DFT results

the RPA on a reaction (on r2SCAN's orbitals) predicts that SnRh₂Mg (#225) has an energy to release solid magnesium in the random phase approximation of 1.48 eV per Mg atom.